r2SCAN meta-GGA predicts that Si₃B₄O₁₂ (#146) has a net magnetic moment μ of 0.00 μB/atom. r2SCAN meta-GGA gives MgPb₅ (#123) (spin polarization neglected) a ΔEf of -0.02 eV atom⁻¹. HSE06 hybrid DFT gives ZnAl2S4 (Fd-3m) a net magnetic moment μ of 0.00 μB/atom. r2SCAN meta-GGA gives Pd2AgSi (P4/mmm) a ΔEf of -0.39 eV atom⁻¹.